- Al2TeS2 [I41md]: r²SCAN+rVV10 maximum phonon wavenumber 503 cm⁻¹, highest LO phonon frequency at Γ 503 cm⁻¹, phonon band center 251 cm⁻¹, Debye temperature from the mean phonon frequency 482 K, widest gap in the phonon density of states 23 cm⁻¹, zero-point energy 46.7 meV per atom
- Ca4LaO(BO3)3 [Cm], holes: r²SCAN + SOC 600 K Seebeck coefficient when doped to 1e+18 carriers per cubic centimeter 696 μV/K, 600 K Seebeck coefficient when doped to 1e+19 carriers per cubic centimeter 498 μV/K, 600 K Seebeck coefficient when doped to 1e+20 carriers per cubic centimeter 302 μV/K, 600 K Seebeck coefficient when doped to 1e+21 carriers per cubic centimeter 118 μV/K